Calculated properties

Formula & Space group & Case & Method & Result \\
\hline
Mg$_2$Pt$_3$Bi & P4/nmm, no. 129 & - & r²SCAN & mass density 12.41 g cm⁻³; energy relative to competing phases 77 meV/atom; cohesive energy E$_c$ 4.41 eV per atom; total density of states (TDOS) at E$_F$ 0.32 per eV per atom \\
CoNiB$_2$ & P2$_1$/m, no. 11 & - & r²SCAN & E$_f$ -0.26 eV per atom \\
Sr2C3 & C2/m & - & r²SCAN & net magnetic moment μ 0.00 μB/atom \\
Li$_2$NiAl & F$\bar{4}$3m, no. 216 & - & r²SCAN & V/N 12.7 Å³ per atom \\
Ga$_{20}$Nb$_4$SiO$_{40}$ & C2/m, no. 12 & - & r²SCAN & E$_f$ -2.24 eV per atom \\
RbHoO2 & R-3m & - & r²SCAN & mass density 6.98 g cm⁻³; energy relative to competing phases -110 meV/atom \\
Nb$_3$WIr$_2$Pt$_6$ & Pmm2, no. 25 & species: O2 & r²SCAN & energy liberated on incorporation of O$_2$ 7.24 eV per molecule; first-step gravimetric O$_2$ capacity 1.1 % \\
full-Heusler Fe2TiGe & Fm-3m & - & r²SCAN & mass density 8.18 g cm⁻³; energy relative to competing phases 95 meV/atom; cohesive energy E$_c$ 4.76 eV per atom \\
Ra$_4$BaO$_5$ & R$\bar{3}$m, no. 166 & - & r2SCAN+rVV10 & mass density 8.46 g cm⁻³; energy relative to competing phases 0 meV/atom; cohesive energy E$_c$ 4.97 eV per atom \\
K2AgVSe4 & Fddd & - & r2SCAN+rVV10 & mass density 4.10 g cm⁻³; cohesive energy E$_c$ 3.58 eV per atom \\
Zr$_2$VAl$_3$ & R$\bar{3}$m, no. 166 & - & GGA-PBEsol & V/N 17.3 Å³ per atom \\
Bi5Te6 & Cm & - & r2SCAN+rVV10 & V/N 40.3 Å³ per atom \\
La$_2$GaSe & Cmcm, no. 63 & - & GGA-PBEsol & V/N 27.5 Å³ per atom \\
ThRu$_2$Si$_2$ & I4/mmm, no. 139 & - & r2SCAN+rVV10 & bulk elastic modulus 180 GPa \\
CsRbCd$_2$Cl$_6$ & Pmn2$_1$, no. 31 & (011) facet & r2SCAN+rVV10 & surface energy 0.33 J m⁻² \\
Pd3Be16Zn5H & R3m & no spin & r²SCAN & V/N 9.5 Å³ per atom \\
Sr$_3$Ca$_2$V$_3$O$_{13}$ & P$\bar{1}$, no. 2 & - & r2SCAN+U & mass density 3.84 g cm⁻³; energy relative to competing phases 0 meV/atom \\
LiMgSb & P6$_3$mc, no. 186 & - & r2SCAN+rVV10 & bulk elastic modulus 34 GPa \\
Pb$_{13}$Bi$_{10}$Te$_{15}$ & C2/m, no. 12 & - & r2SCAN+rVV10 & E$_f$ -0.32 eV per atom \\
rock-salt MgSe & Fm$\bar{3}$m, no. 225 & - & r2SCAN with spin-orbit coupling & coefficient of the k-linear term in the conduction-band-edge spin splitting calculated with r2SCAN 0.00 eV Å; r2SCAN Rashba fraction of the CBM spin texture 0.00 %; valley splitting Δ$_v$ of the valence band edge at the r²SCAN level 0.000 meV \\
FeAlO$_3$ & C2/m, no. 12 & - & r2SCAN+U & E$_f$ -2.49 eV per atom \\
Ni$_3$GaSi$_5$ & Imm2, no. 44 & (101) facet, nonmagnetic calculation & r²SCAN & surface energy 1.28 J m⁻² \\
Ca$_3$(PO$_4$)$_2$ & R$\bar{3}$, no. 148 & - & HSE & calculated E$_g$ 7.52 eV \\
Cs2KB6O10Br & Cm & (010) surface & r²SCAN & surface energy 0.89 J m⁻² \\